Simulation summary

derived from HSE06 and from an estimate of the branch point (r²SCAN) gives hexagonal ZnSe a shifted branch-point energy relative to the valence band maximum of 1.467 eV.
derived from HSE06 and from an estimate of the branch point (r²SCAN) predicts that MgCd2S3 (space group Cmc21, no. 36) has a shifted branch-point energy relative to the valence band maximum of 2.119 eV.
derived from HSE06 and from an estimate of the branch point (r²SCAN) predicts that zinc blende CdS has a shifted branch-point energy relative to the valence band maximum of 1.788 eV.
derived from HSE06 and from an estimate of the branch point (r²SCAN) predicts that Ca3AlAs3 (space group Pnma, no. 62) has a shifted branch-point energy relative to the valence band maximum of 0.655 eV.